r2SCAN meta-GGA predicts that the (110) facet of triclinic Li6Ca3MgP2N8 (space group P1) has a surface energy σ of 1.07 J/m2.

the study of adsorption in HSE06+D4 (starting from r2SCAN's structures) predicts that the (001) facet of tetragonal Ti16N15 (titanium nitride) (space group P4/mmm) has an adsorption energy ΔE_H calculated with HSE06+D4 of 0.17 eV, an adsorption energy ΔE_N calculated with HSE06+D4 of 1.05 eV and a HSE06-D4 adsorption energy of H relative to that of N of -0.88 eV.

r2SCAN meta-GGA predicts that orthorhombic V2O5 (vanadium oxide) (space group Fdd2) has a net magnetization of 0.00 Bohr magnetons per atom.

r2SCAN+U+rVV10 gives the (011) surface of VO[BO2F(OH)] (space group P212121) (remark: perhaps lowered by a distortion) a surface energy σ of 0.44 J/m2.